{"formula": "BaCdPt₄", "sg": "F4̄3m, cubic", "xc": "DFT-PBEsol", "mean atomic volume [Å^3/atom]": 19.0}